Computed values

Ir (Fm-3m), cleavage fracture along a (111) sheet of H_i defects, H coverage of the plane 15.63 atoms nm⁻² or 1 per primitive 1×1 cell, no net cell charge, cleavage through a 2.22 Å interlayer gap | r²SCAN+rVV10 on r²SCAN geometries | segregation energy per H atom from the bulk to the relaxed fracture surface (negative for an embrittler): -1.53 eV | relative change in relaxed work of separation with respect to the pure crystal: -64.8 %